Calculated properties

With DFT-r2SCAN, we obtain for La3HgO2 (space group Immm) a computed VBM–CBM gap of 0.0 eV.
Calculations on HfZrC2 (space group P4/mmm) with DFT-r2SCAN yield a formation energy of -1.0 eV/atom.
With r2SCAN+U, we obtain for the V3MoO6(0001) surface (space group R3) a γ_surf of 1.5 J/m².
Calculations on the HfNb2Mo(012) surface (space group Immm) with DFT-r2SCAN yield a γ_surf of 2.5 J/m².
With DFT-r2SCAN, we obtain for Fe13Ga3 (space group Amm2) a volumetric mass density of 8.02 g/cm3, a decomposition energy (negative if stable) of 15 meV per atom, a cohesive energy of 4.41 eV/atom and a N(E_F) of 0.57 per eV per atom.
With DFT-PBEsol, we obtain for the (301) surface of SrAg9Zn2 (space group I41/amd) a γ_surf of 1.0 J/m².
Calculations on Ta3GaN (space group Cmcm) with DFT-r2SCAN yield a shear modulus of 108 GPa and an E of 283 GPa.
Calculations on Ni6InSi (space group P4/mmm) with DFT-r2SCAN yield a formation energy of -0.2 eV/atom.
Calculations on rock-salt CaTe with the study of doping limits (r2SCAN, against HSE06's band edges) yield an n-type pinning energy below the CBM of -1.084 eV and a p-type Fermi-level pinning energy above the valence-band maximum of -0.53 eV.
Calculations on Nb4V2Si5 (space group Ibam) with DFT-r2SCAN yield a magnetic moment of 0.0 μ_B/atom.
Calculations on SbAs3Se6 (space group P-1) with G0W0@r2SCAN (with r2SCAN's spin-orbit coupling added) yield a computed E_g^dir (G0W0+SOC) of 2.25 eV and a computed difference between the direct and fundamental band gaps (G0W0+SOC) of 0.22 eV.
Calculations on CuBe2GaSe4 (space group I-42m) with r2SCAN+rVV10 yield a volumetric mass density of 5.05 g/cm3, a decomposition energy (negative if stable) of 25 meV per atom and a cohesive energy of 3.94 eV/atom.
Calculations on Gd(OH)S (space group P21/m) with DFT-r2SCAN yield a maximum on-site magnetic moment of 6.89 μ_B, a magnetisation μ_0M of 0.00 T and a min(E_non-FM) − E_FM of -3 meV per magnetic atom.
With DFT-r2SCAN, we obtain for the (103) surface of Ti3Mn2Rh (space group P4/mmm) a γ_surf of 2.1 J/m².
Calculations on the Ta4Ga2C(101) surface (space group Pbam) with DFT-r2SCAN yield a WF of 3.8 eV.
Calculations on NaLi6Sn2 (space group Pnnm) with r2SCAN+rVV10 yield a shear modulus of 23 GPa and an E of 54 GPa.
Calculations on α-LiMgP with r2SCAN+rVV10 yield a mean atomic volume of 18 Å3/atom.
Calculations on Ba3Ti3O6(BO3)2 (space group P-62m) with TASK yield a computed min. direct gap minus E_g (TASK mGGA) of 0.36 eV.
With DFT-r2SCAN, we obtain for the NdMg12(112) surface (space group I4/mmm) a γ_surf of 0.8 J/m².
Calculations on the Cu9Au5(710) surface (space group C2/m) with RPBE yield a RPBE-calculated hydrogen adsorption energy ΔE_H* of -0.08 eV, an OOH adsorption energy (RPBE) of 3.575 eV and a RPBE-calculated ΔE_ads(H) − ΔE_ads(OOH) of -3.66 eV.
Calculations on Sr2NiScPO3 (space group P4/nmm) with DFT-r2SCAN yield a formation energy of -2.6 eV/atom.
Calculations on petedunnite (CaZnSi2O6) with DFT-r2SCAN yield a volumetric mass density of 3.85 g/cm3, a decomposition energy (negative if stable) of 9 meV per atom and a cohesive energy of 5.85 eV/atom.
Calculations on 1T-ZrSe2 (space group P-3m1) with r2SCAN+rVV10 yield a mean atomic volume of 26 Å3/atom.
Calculations on the Ag16Zn8GeSi7Se32(121) surface (space group I-4) with DFT-r2SCAN yield a γ_surf of 0.4 J/m².